Q: What does HSE06 give for Hf3InN (Cmcm)?
A: The V/N is 18 Å^3/atom.